We ran r2SCAN meta-GGA on V(S)-Al(Zn) in zinc-blende ZnS (charge -1, atom: S with 1 Al at 2.32 Å and 3 Zn at 2.33 to 2.38 Å, 2.3 Å from the defect) and found that its ground-state partial charge on sulfur from Bader analysis is -1.16 e and its change in S Bader charge relative to the perfect crystal is -0.22 e.

When V(O)-Al(Ge) in argutite (germania) (lowest-energy configuration for each charge state) is calculated with r2SCAN meta-GGA (remark: not checked against measurements), the relaxation volume in charge state +1 with the Fermi level at the valence band maximum is 1.1 Å³, the relaxation volume ΔV_rel of the +1 charge state, Fermi energy at the conduction band edge is 9.3 Å³, the strain derivative of the defect formation energy, dE_f/dε, for biaxial tension in the (001) plane, q = +1, E_F at the VBM is -10 meV/% and the formation energy strain slope, uniaxial tension ∥ [100], q = +1, E_F − E_VBM = 0 is -3 meV/%.

When the reaction HF(g) → F(surface) + 1/2 H2(g) on initially bare Si(111), with adatoms and rest atoms (2×2), after adsorbing 2.6 F per nm² (1.53 nm² cell) is calculated with rev-vdW-DF2//r2SCAN+rVV10 (remark: r2SCAN+rVV10 missed its lab check on metals; a rebuilt layer, which a real surface needn't reach), the avg. reaction energy, zero to current coverage is -1.92 eV.

We ran ωB97M-V with measured sublimation enthalpies on the reaction Pt(CH3)2(CO)2(g) → Pt(s) + 1/3 C2H2(g) + 2 CO(g) + 4/3 CH4(g) (remark: this method missed its lab check) and found that its Δ_rH(298 K) is -0.46 eV.

We ran HSE06 on r2SCAN+rVV10 geometries on the anatase polymorph of TiO₂ with 1 Nd and 1 Ta incorporated substitutionally at Ti sites for every 16 formula units (lowest-energy configuration found, zero stress, space group P1) (remark: not checked against measurements; 4f levels left out) and found that its calculated band-gap energy is 3.6 eV.

When the defect pair of silicon and off-center chlorine, each replacing one ruthenium atom, in Ru [P6<sub>3</sub>/mmc] (periodic simulation cell of 96 sites) is calculated with r2SCAN meta-GGA (remark: this method missed its lab check on indium's pairs in Cu and Ag; may include binding to the vacancy beside Cl; the interaction reaches far, so further shells and periodic images may matter), the maximum binding energy among the configurations examined (attraction positive) is 0.316 eV.

We ran HSE06-D3(BJ)//r2SCAN+rVV10 on the etch step *Ga + *SbH2 + HBr(g) → *Ga-Br + SbH3(g) (HBr turning SbH2 into SbH3; once the site has reacted with 2 HBr) on clean (110) facet of GaSb (simulation box with 1.58 nm² in-plane area) (remark: its k-points omit Γ, so the gap may be too wide) and found that its calculated initial thin-slab band gap including surface states is 1.64 eV, its slab valence band maximum (VBM) including surface states, relative to vacuum, before reaction is -5.62 eV, its LUMO level of the slab before the etch step (E_vac = 0) is -3.98 eV, its calculated gap between the highest occupied and lowest unoccupied levels of the thin slab, surface states included, after the step and loss of any gaseous product is 1.61 eV, its E_HOMO of the reacted slab (E_vac = 0, any gas product removed) is -5.93 eV and its vacuum-referenced energy of the slab's lowest unoccupied state after reaction and desorption of any volatile product is -4.31 eV.

When solute Ta atoms in hexagonal HfB₂ (hafnium diboride) [P6/mmm] (chemical potentials bounded by the elemental phases or spontaneous vacancy formation, competing compounds not considered) is calculated with optB86b-vdW on r2SCAN geometries (remark: not checked against measurements; may not be converged with the cell's size; this route is in doubt), the activation energy for interstitial diffusion at equilibrium under Hf-rich conditions, referenced to the most stable site is 15.00 eV and the activation energy for interstitial diffusion at equilibrium under B-rich conditions, referenced to the most stable site is 18.13 eV.

We ran r2SCAN meta-GGA on 3C-SiC (F-43m) with O on 1.56% of the Si sites (7.6×10²⁰ cm⁻³) (periodic array of neutral dopants, at the undoped r2SCAN lattice, site symmetry mm2, no spin-orbit coupling) (remark: not checked against measurements) and found that its folding-corrected conduction band slope dE/dk relative to the undoped band's, at the energy one electron per dopant would fill up to is 0.94, its unfolded conduction-band spectral weight at the Fermi level expected for one electron per dopant is 94 %, its O contribution to the conduction band at the energy reached by filling it with one electron per dopant is 1.0 % and its conduction-band character from the original atom on the dopant site before substitution, at the one-electron-per-dopant Fermi level is 1.1 %.

We ran r2SCAN+rVV10 on the etch step HF(g) → F (on 3 Zn) + H (on 1 O), with the surface's O-Zn parted (HF splitting its H-F bond, starting over Zn and O) on fluorinated wurtzite ZnO (10-10) surface carrying 11.9 F atoms per nm² (simulation box with 1.34 nm² in-plane area) (remark: the surface is metastable, as it has a lower form; charges from the smooth valence density) and found that its total Bader charge of the gas-derived atoms in the adsorbed product state is -0.14 e.

When the WH₂(O)Cl₂···AlH₂Cl product complex formed by gas-phase ligand exchange between WH(O)Cl₃ and AlH₃ (in the singlet electronic state) is calculated with r2SCAN-D4//ωB97X-D3(BJ) (ωB97X-V for some structures) (remark: not checked against measurements), the 298 K enthalpy referenced to the isolated reactants is -173.4 kJ/mol.

When an O atom (neighbours Ga at 1.89 Å (which has 4 O), Zn at 1.93 Å (4 O), In at 2.02 Å (4 O); 3.0 Å from the defect) at an O vacancy with one H 4.1 Å away (charge 0; as H on metal; the missing O was bonded to 2 In, 1 Ga and 1 Zn; the metals nearest to the vacant site are In at 1.9 Å, In at 2.1 Å, Zn at 2.2 Å, Ga at 3.3 Å and Ga at 3.4 Å) in amorphous InGaZnO4 is calculated with r2SCAN meta-GGA (remark: a learned potential made the glass; it may ionize in a larger cell; this form is never the stable one in HSE06), the s-projected atomic spin population (PAW sphere) is 0.004 electrons and the atomic p spin population (PAW sphere) is 0.053 electrons.